Computed values

At the hybrid DFT (HSE06) level, the Pd-Ag-Zn compound Pd$_2$AgZn in Fm$\bar{3}$m (at a pressure of 8 GPa) shows a lowest zone-centre optic mode frequency (negative when imaginary) of 159.2 cm-1. At the DFT (PBEsol) level, copper zinc bromide (Cu$_2$ZnBr$_4$) in P$\bar{4}$2m (at a pressure of 1.5 GPa) shows a lowest zone-centre optic mode frequency (negative when imaginary) of 44.32 cm-1. At the PET-OMAD-S (machine-learned potential) level, the W-Pt compound WPt$_2$ in Immm ([100] axis strained uniaxially by -0.75%) shows a lowest zone-centre optic mode frequency (negative when imaginary) of 109.0 cm-1. At the r2SCAN+D3(BJ)-ATM level, K$_2$MgGeS$_4$ in I$\bar{4}$2m shows a lowest zone-centre optic mode frequency (negative when imaginary) of 96.40 cm-1, an average high-frequency dielectric constant of 4.076, a long-wavelength index of refraction (isotropic average) of 2.019 and a birefringence Δn (n$_e$ − n$_o$) of 0.121. At the DFT (r2SCAN) level, the Hf-Pt-Cu compound HfPtCu$_2$ in P4/mmm shows a lowest zone-centre optic mode frequency (negative when imaginary) of 82.78 cm-1. According to rVV10, ScGeSe$_3$ in Cmc2$_1$ ((010) plane strained biaxially by +0.5%) has a lowest zone-centre optic mode frequency (negative when imaginary) of 29.47 cm-1. According to PET-OMat-S (machine-learned potential), the Hf-Pd-Cu compound HfPdCu$_4$ in F$\bar{4}$3m has a lowest zone-centre optic mode frequency (negative when imaginary) of 101.7 cm-1. At the SevenNet-0 (machine-learned potential) level, chalcopyrite MgGeP$_2$ ((100) plane strained biaxially by -1%) shows a lowest zone-centre optic mode frequency (negative when imaginary) of 99.08 cm-1. At the DFT (PBEsol) level, Rb$_2$PdF$_3$Cl in Amm2 (+4.5% [001]/[010] shear strain) shows a lowest zone-centre optic mode frequency (negative when imaginary) of 65.10 cm-1. At the SOGGA11 level, tantalum arsenide (TaAs) in I4$_1$md ([001] axis strained uniaxially by +1%) shows a lowest zone-centre optic mode frequency (negative when imaginary) of 114.9 cm-1. According to DFT (LDA), Zr2HgI2Br2 in C2/m (remark: doubtful: it relaxed to a cell whose proportions differ from the given one's by over 8%) has a lowest zone-centre optic mode frequency (negative when imaginary) of 10.21 cm-1. According to DFT (r2SCAN), OsSi$_4$Sb$_4$ in P1 has a lowest zone-centre optic mode frequency (negative when imaginary) of 102.8 cm-1. According to DFT (r2SCAN), HgInPTe in R3m ((10$\bar{1}$0) plane strained biaxially by +3%) has a lowest zone-centre optic mode frequency (negative when imaginary) of 31.87 cm-1. At the MACE-MPA-0 (machine-learned potential) level, cesium potassium cobalt selenide (Cs$_2$KCo$_3$Se$_6$) in C2/m ((100) plane strained biaxially by +2.4%) shows a lowest zone-centre optic mode frequency (negative when imaginary) of 34.46 cm-1. According to DFT (PBEsol), silver copper aluminum oxide (AgCuAl$_2$O$_4$) in P$\bar{6}$m2 ((0001) plane strained biaxially by -2.4%) has a lowest zone-centre optic mode frequency (negative when imaginary) of 63.64 cm-1, an average high-frequency dielectric constant of 6.003, a long-wavelength index of refraction (isotropic average) of 2.450 and a birefringence Δn (n$_e$ − n$_o$) of -0.260. According to DFT (PBEsol), the Sr-Au-Sn compound SrAu$_2$Sn$_2$ in I4/mmm has a lowest zone-centre optic mode frequency (negative when imaginary) of 35.45 cm-1, a phonon-limited basal-plane resistivity at room temperature of 14.67 μΩ-cm, a phonon-limited resistivity along the c axis at room temperature of 30.90 μΩ-cm, an electron-phonon coupling constant λ of 0.592 and an electron mean free path at room temperature of 7.275 nm.